Calculated properties

compound, system, functional, remark, E_rxn to the isolated products [eV], ΔE_rxn (to adsorbed products) [eV]
"zb-ZnS(110), bare", "etch step *SH + *SH → *S + H2S(g) (H2S forming from SH and a neighbouring SH; once the site has reacted with 2 HF), A = 1.22 nm² per surface cell", RPBE//r²SCAN+rVV10, not checked against measurements; the initial surface has a lower form; the initial surface may have a lower form, -0.60, -0.83